Calculated properties

Q: What does HSE06@PBE give for K2AgSbBr6 (space group Fm-3m) (at 3 GPa)?
A: The calculated direct band gap is 2.671 eV.

Q: What does GGA-PBEsol give for Tl3B2Ta2NbO12 (space group Amm2)?
A: The formation energy from the elements is -2.34 eV/atom.

Q: What does r²SCAN give for TlFe$_{3}$Te$_{3}$ (space group P6$_{3}$/m)?
A: The net magnetization is 0.99 μB per atom.

Q: What does GGA-PBEsol give for W$_{2}$O$_{3}$Se$_{3}$ (space group Cmmm)?
A: The formation energy from the elements is -0.98 eV/atom.

Task: estimate the PET-OMat-S (machine-learned potential) result for Co$_{4}$Ni$_{5}$V (space group P4/mmm).
Answer: min. optical phonon freq. at Γ (imag. as negative) 86.94 cm^-1

Q: What does r²SCAN+D3(BJ)-ATM give for CaCl$_{2}$ (space group R$\bar{3}$m) (on the lattice of CdCl2)?
A: The static dielectric constant is 4.7.
When unstrained CaCl2 (deformed rutile, Pnnm) is measured, the static permittivity is 10.5.

Task: estimate the GGA-PBE result for EuBaHfTiO6 (space group F-43m) (-2% biaxial strain in the (001) plane).
Answer: net magnetization 0.70 μB per atom

Task: estimate the rigid-ion Morse (force field) result for 3R-AlCuO$_{2}$ (+2.4% biaxial strain in the (0001) plane, other dimensions held).
Answer: E$_{strained}$ − E$_{unstrained}$ 13.17 meV per atom and mean in-plane stress σ$_{∥}$ (positive = tensile) 8.465 GPa